C2H6CdCl2N10 (No. 14)
functional: HSE06
theoretical Eg: 5.36 eV

Ag4Ba2SnZn3 (No. 115)
functional: r2SCAN
electronic DOS at the Fermi energy: 0.44 per eV per atom

La2Au3Zn6 (P-62m)
functional: r2SCAN
average La Bader charge: 1.64 e
average Au Bader charge: -1.22 e
average Zn Bader charge: 0.06 e

CrMn2Pt (No. 123)
functional: r2SCAN
μ_0M_s: 0.81 T
spin polarization at EF: -41 %